* Mg4Pd3Au (space group R-3m), (11-20)-oriented surface, 9.0 Å thin film: hybrid DFT (HSE06) (remark: doubtful: it includes the strain energy of another functional's geometry) surface energy 1.0 J/m²
* MnCo3B2 (space group Fmm2), (110) surface, 7.2 Å film: DFT (r2SCAN) surface energy 2.6 J/m²
* AgAlSe2 (space group R-3m), (11-20) surface, 7.4 Å film: DFT (LDA) (remark: doubtful: it includes the strain energy of another functional's geometry) surface energy 0.4 J/m²
* Hf5TaC6 (space group C2/m), (010)-oriented surface, 14.6 Å thin film: PET-OMAD-S (machine-learned potential) surface energy 3.5 J/m²
* ordered Li3As0.5Sb0.5 (space group P-6m2), (11-20)-oriented surface, 6.7 Å thin film: mBEEF (remark: doubtful: it includes the strain energy of another functional's geometry) surface energy 0.6 J/m²
* Sr2Zr3O8 (space group C2/m), (110)-oriented surface, 11.2 Å thin film: HISS (remark: doubtful: it includes the strain energy of another functional's geometry) surface energy 1.1 J/m²
* Ti2HgBr4 (space group C2/m), (010)-oriented surface, 3.4 Å thin film: DFT-PBEsol surface energy 0.3 J/m²
* CoNi2B (space group Cmcm), (110)-oriented surface, 7.8 Å thin film: DFT (r2SCAN) (remark: doubtful: it includes the strain energy of another functional's geometry) surface energy 2.6 J/m²
* Ba2La4As3N2 (space group I4/mmm), (101)-oriented surface, 14.3 Å thin film: vdW-DF3-opt2 (remark: doubtful: it includes the strain energy of another functional's geometry) surface energy 0.8 J/m²
* Sr3BiS4 (space group I4/mmm), (100)-oriented surface, 12.0 Å thin film: r²SCAN+SOC (remark: doubtful: it includes the strain energy of another functional's geometry) surface energy 0.4 J/m²
* Ag3Cu2Al3 (space group P3m1), (11-20)-oriented surface, 7.1 Å thin film: EAM (force field) surface energy 1.2 J/m²
* AgVF6 (space group C2/m), (100) surface, 3.9 Å film: MS1 (remark: doubtful: it includes the strain energy of another functional's geometry) surface energy 0.1 J/m²